Compound	Symmetry	Case	Functional	Minimum optical phonon frequency ω<sub>min</sub> at the Γ point (imaginary modes negative) [cm^-1]	Average ε<sub>∞</sub>	n<sub>avg</sub> (long-wavelength limit, mean over directions)
monoclinic Ag<sub>2</sub>HgCl<sub>2</sub>Br<sub>2</sub>	C2	[001]–[010] shear strain: +2.25%	r2SCAN	15.11	3.892	1.973